compound & system & theory & remark & standard Gibbs energy difference (products − reactants) at 25 °C [kJ mol⁻¹] \\
\hline
aqueous conversion of [V(C6H4O2)(H2O)4]⁺ (octahedral, triplet, ligand bound by 2 phenolic O) to [V(C6H5O2)(OH)(H2O)4]⁺ (octahedral, triplet, ligand bound by 1 phenolic O, protonated at phenolic O) & balanced by liquid water; ligand, in any protonation state: catecholate & r2SCAN-D4/SMD//B3LYP-D4 with no outer waters & not checked against measurements & 25.2 \\
the aqueous conversion of [Cd(C6H5O2)(H2O)4]⁺ (distorted octahedral, singlet, ligand bound by 1 phenolic O and 1 phenolic OH, protonated at coordinated phenolic O) to [Cd(C6H5O2)(H2O)3]⁺ (trigonal bipyramidal, singlet, ligand bound by 1 phenolic O and 1 phenolic OH, protonated at coordinated phenolic O) & balanced by liquid water; ligand, in any protonation state: catecholate & ωB97M-V/SMD//B3LYP-D4 with no outer waters & not checked against measurements & 8.8 \\
the aqueous conversion of [Ru(H2PO4)2(OH)(H2O)3] (octahedral, doublet, ligand bound by 2 phosphoryl O, protonated at phosphoryl O ×4) to [Ru(HPO4)(H2PO4)(H2O)4] (octahedral, doublet, ligand bound by 2 phosphoryl O, protonated at phosphoryl O ×3) & balanced by liquid water; ligand, in any protonation state: phosphate & r2SCAN-D4/SMD//B3LYP-D4 with no outer waters & not checked against measurements & 7.3 \\
aqueous conversion of [Ce(C2H6O2)(H2O)6]³⁺ (distorted square antiprismatic, doublet, ligand bound by 2 alcohol OH, protonated at coordinated alcohol O ×2) to [Ce(C2H6O2)(H2O)8]³⁺ (tricapped trigonal prismatic, doublet, ligand bound by 1 alcohol OH, protonated at alcohol O and coordinated alcohol O) & balanced by liquid water; ligand, in any protonation state: ethylene glycol & ωB97M-V/SMD//B3LYP-D4 with no outer waters & not checked against measurements & 3.5 \\
aqueous conversion of [Fe(NO3)(OH)(H2O)4] (octahedral, quintet, ligand bound by 1 O) to [Fe(NO3)(OH)(H2O)2] (trigonal bipyramidal, quintet, ligand bound by 2 O) & balanced by liquid water; ligand, in any protonation state: nitrate & ωB97M-V/SMD//B3LYP-D4 with no outer waters & not checked against measurements & -0.6 \\
aqueous conversion of [Fe(C3H2O4)(OH)(H2O)2]⁻ (trigonal bipyramidal, quintet, ligand bound by 2 carboxyl O) to [Fe(C3H2O4)(OH)(H2O)3]⁻ (trigonal bipyramidal, quintet, ligand bound by 1 carboxyl O) & balanced by liquid water; ligand, in any protonation state: malonate & ωB97M-V/SMD//B3LYP-D4 with no outer waters & not checked against measurements & 29.7 \\
aqueous conversion of [VO(C4H4O6)(OH)(H2O)2] (distorted octahedral, singlet, ligand bound by 1 alcohol O and 1 carboxyl O, protonated at alcohol O and carboxyl O) to [VO(C4H5O6)(OH)2] (tetrahedral, singlet, ligand bound by 1 alcohol O, protonated at alcohol O and carboxyl O ×2) & balanced by liquid water; ligand, in any protonation state: L-tartrate & PBE0-D3(BJ)/SMD//B3LYP-D4 with no outer waters & not checked against measurements & -7.2 \\
aqueous conversion of [MoO3(C6H5O3)(OH)]²⁻ (distorted octahedral, singlet, ligand bound by 1 carbonyl O and 1 phenolic O) to [MoO3(C6H5O3)(OH)(H2O)]²⁻ (octahedral, singlet, ligand bound by 1 phenolic O) & balanced by liquid water; ligand, in any protonation state: maltolate & r2SCAN-D4/SMD//B3LYP-D4 with no outer waters & not checked against measurements & 17.7 \\
aqueous conversion of [Ta(C6H10NO4)(OH)2(H2O)] (distorted pentagonal bipyramidal, singlet, ligand bound by 2 alcohol O, 1 amine N and 1 carboxyl O) to [Ta(C6H10NO4)(OH)2] (octahedral, singlet, ligand bound by 2 alcohol O, 1 amine N and 1 carboxyl O) & balanced by liquid water; ligand, in any protonation state: bicinate & PBE0-D3(BJ)/SMD//B3LYP-D4 with no outer waters & not checked against measurements & -22.0 \\
aqueous conversion of [Zn(NO3)3(H2O)3]⁻ (octahedral, singlet, ligand bound by 3 O) to [Zn(NO3)3(H2O)]⁻ (octahedral, singlet, ligand bound by 5 O) & balanced by liquid water; ligand, in any protonation state: nitrate & ωB97M-V/SMD//B3LYP-D4 with no outer waters & not checked against measurements & -7.4 \\
aqueous conversion of [Cu(C3H5O3)(H2O)2] (distorted T-shaped, singlet, ligand bound by 1 carboxyl O, protonated at alcohol O) to [Cu(C3H5O3)(H2O)] (T-shaped, singlet, ligand bound by 1 alcohol OH and 1 carboxyl O, protonated at coordinated alcohol O) & balanced by liquid water; ligand, in any protonation state: L-lactate & LC-ωPBE-D3(BJ)/SMD//B3LYP-D4 with no outer waters & not checked against measurements & -4.5 \\
aqueous conversion of [Sn(C3H2O4)(OH)]⁻ (distorted trigonal pyramidal, singlet, ligand bound by 2 carboxyl O) to [Sn(C3H3O4)(OH)2]⁻ (trigonal pyramidal, singlet, ligand bound by 1 carboxyl O, protonated at carboxyl O) & balanced by liquid water; ligand, in any protonation state: malonate & PBE0-D3(BJ)/SMD//B3LYP-D4 with no outer waters & not checked against measurements & 28.5 \\